Zn2(BO3)(OH) (P21), (10-1) surface, ending in OH over Zn, from the bulk band edges
functional: DFT-r2SCAN
electron affinity: 2.0 eV

diamond cubic Si (Fd-3m), Bi on Si's site next to P on Si's site
functional: DFT-r2SCAN
lowest energy found relative to the nearest pair (charge +2, 3.85 Å apart): -0.15 eV
lowest energy found relative to the nearest pair (charge +2, 4.52 Å apart): -0.17 eV
lowest energy found relative to the nearest pair (charge +2, 5.45 Å apart): -0.22 eV

rhombohedral KLaS2 (R-3m), Mg_La
functional: r²SCAN+rVV10 with HSE06 band edges
zero phonon line (electron capture at charge 0): 2.50 eV
relaxation energy (electron capture at charge 0): 1.03 eV
mean phonon energy (electron capture at charge 0): 25 meV
lower bound on the Huang Rhys factor (electron capture at charge 0): 42.2
classical barrier to nonradiative capture (electron capture at charge 0): 0.52 eV
emission peak if radiative (electron capture at charge 0): 1.46 eV

triclinic Bi3NbO7 (P-1), (001) surface plane, top layer a half layer of Bi, then O, from the bulk band edges
functional: DFT-r2SCAN
ionization potential: 6.7 eV

4Hc-TaSe2 (P63mc)
functional: r²SCAN+rVV10
nearest neighbours (Ta–Se): 2.60 Å

monoclinic SrSnS2 (P21/c), (010) surface plane, top layer SrSnS, then S, from the bulk band edges
functional: r²SCAN+rVV10
electron affinity: 2.4 eV

hexagonal elpasolite Cs2NaAlF6 (R-3m), (10-11) surface, ending in 2.5 F (out of 3 F) over Cs, from the bulk band edges
functional: DFT-r2SCAN
electron affinity: -0.2 eV

SrTiO3, Cl migration by the interstitial mechanism, tetragonal, charge -1
functional: DFT-r2SCAN
remark: this method missed its lab check
migration barrier (in all three dimensions): 1.63 eV

orthorhombic CsReO4 (Pnma), (101) surface plane, top layer O, then Cs
functional: DFT-r2SCAN
surface energy: 0.2 J/m²

3C-SiC (F-43m), S_C, defect formation energy minimized over growth conditions
functional: r²SCAN with HSE06 band edges
remark: further charges may be stable
formation energy with Fermi level in mid gap: 1.44 eV

rhombohedral LaGaO3 (R-3c), Cl_O, defect formation energy minimized over growth conditions
functional: r²SCAN with HSE06 band edges
formation energy with Fermi level in mid gap: 2.76 eV

cubic Y3Au3Sb4 (I-43d), Au_i, defect formation energy minimized over growth conditions
functional: r²SCAN with HSE06 band edges
formation energy with Fermi level at valence band top (charge +1): -0.02 eV
formation energy with Fermi level at valence band top (charge 0): 0.94 eV